Compound, Case, Theory, Remark, Distance from the projectile to its nearest atom (at 27.7 fs) [Å], Distance from the projectile to its nearest atom (at 28.7 fs) [Å], Distance from the projectile to its nearest atom (at 115.2 fs) [Å], Distance from the projectile to its nearest atom (at 212.3 fs) [Å], Distance from the projectile to its nearest atom (at 338.3 fs) [Å], Distance from the projectile to its nearest atom (at 506.3 fs) [Å]
"Si(111), with one H on each top Si atom, after 7.8 exchanges per nm² of H for F", "one impact of a neutral 50 eV Ar atom, incident along the normal, on a line that passes 1.72 Å from F 1.6 Å above the top and 1.72 Å from Si at the top, slab at 0 K, depths below the host's highest atom, negative above it", r2SCAN molecular dynamics, "one trajectory, not a mean", 1.40, 1.39, 2.91, 2.39, 2.61, 2.71